Computed values

## low quartz (silicon dioxide), Sn_{Si}-Cu_{i} associate, charge +2, spin 1/2, about C1 symmetry, nucleus: O with 1 Si at 1.67 Å, 1 Cu at 1.87 Å and 1 Sn at 2.00 Å, 1.87 Å from the atom with the most spin
r²SCAN on HSE06 geometries results
electric quadrupole interaction constant eQV_zz/h of O-17: 5.48 MHz
local spin population from Voronoi analysis: 0.078 electrons

## HfO2 in Pca21, C on O's site next to F on O's site, charge 0, spin 1/2, on the O site with 3 Hf at a mean 2.10 Å and the O site with 4 Hf at a mean 2.18 Å, about C1 symmetry, nucleus: O with 4 Hf at 2.12 to 2.25 Å, 2.56 Å from the atom with the most spin
r²SCAN on HSE06 geometries results
remark: this charge is never the stable one; the electron may be partly the host's own
electric quadrupole interaction constant eQV_zz/h of O-17: -1.14 MHz
local spin population from Voronoi analysis: 0.060 electrons

## α-Al2O3 in R-3c, Pt on Al's site, charge -1, spin 1, about C3 symmetry, nucleus: O with 4 Al at 1.81 to 2.01 Å, 4.23 Å from the atom with the most spin, mean of 3 alike
HSE06 hybrid DFT results
remark: the sign means little, as η is near 1
electric quadrupole interaction constant eQV_zz/h of O-17: 2.17 MHz
asymmetry parameter of the electric-field-gradient (EFG) tensor: 0.97

## m-zirconium dioxide, Al_{Zr}-N_{O} associate, charge -1, spin 1/2, on the O site with 3 Zr at a mean 2.09 Å, about C1 symmetry, nucleus: O with 1 Al at 1.86 Å and 2 Zr at 2.02 to 2.14 Å, 2.76 Å from the atom with the most spin
r²SCAN on HSE06 geometries results
remark: this charge is never the stable one
electric quadrupole interaction constant eQV_zz/h of O-17: -0.76 MHz
local spin population from Voronoi analysis: 0.017 electrons

## alpha-quartz GeO2 in P3121, F on O's site next to F on O's site, charge -1, spin 1/2, about C1 symmetry, nucleus: O with 2 Ge at 1.72 to 1.82 Å, 4.06 Å from the atom with the most spin
r²SCAN on HSE06 geometries results
remark: this charge is never the stable one
electric quadrupole interaction constant eQV_zz/h of O-17: -6.28 MHz
local spin population from Voronoi analysis: 0.072 electrons

## β-gallium(III) oxide, Al_{Ga}-Be_{Ga} associate, charge 0, spin 1/2, on the Ga site with 4 O at a mean 1.84 Å and the Ga site with 6 O at a mean 2.00 Å, about C1 symmetry, nucleus: O with 1 Be at 2.01 Å and 2 Ga at 2.08 Å, with the most spin
r²SCAN on HSE06 geometries results
electric quadrupole interaction constant eQV_zz/h of O-17: -12.8 MHz
local spin population from Voronoi analysis: 0.847 electrons

## anatase titania in I41/amd, #141, N_{O}-N_{O} associate, charge -1, spin 1/2, about C1 symmetry, nucleus: O with 3 Ti at 1.92 to 2.00 Å, 2.75 Å from the atom with the most spin
r²SCAN on HSE06 geometries results
remark: this charge is never the stable one
electric quadrupole interaction constant eQV_zz/h of O-17: -0.78 MHz
local spin population from Voronoi analysis: 0.038 electrons

## MgO in Fm-3m, N on O's site next to N on O's site, charge +1, spin 1/2, about D2h symmetry, nucleus: O with 6 Mg at 2.05 to 2.19 Å, 2.78 Å from the atom with the most spin, mean of 4 alike
PBEsol on HSE06 geometries results
remark: this charge is never the stable one; the sign means little, as η is near 1
electric quadrupole interaction constant eQV_zz/h of O-17: 1.16 MHz

## HfZrO4 in Pc, N on O's site next to Sc on Hf's site, polar orthorhombic phase, Hf and Zr in alternate (001) planes, charge +1, spin 1/2, on the O site with 2 Hf and 1 Zr at a mean 2.11 Å, about C1 symmetry, nucleus: O with 2 Zr at 2.04 to 2.15 Å and 1 Hf at 2.09 Å, 2.58 Å from the atom with the most spin
r²SCAN on HSE06 geometries results
electric quadrupole interaction constant eQV_zz/h of O-17: 1.57 MHz
local spin population from Voronoi analysis: 0.033 electrons

## HfSiO4 in I41/amd, Si on Hf's site next to Y on Hf's site, charge -2, spin 1/2, about C1 symmetry, nucleus: O with 2 Si at 1.65 to 1.70 Å and 1 Y at 2.39 Å, 1.7 Å from the atom with the most spin
r²SCAN on HSE06 geometries results
electric quadrupole interaction constant eQV_zz/h of O-17: -5.62 MHz
local spin population from Voronoi analysis: 0.042 electrons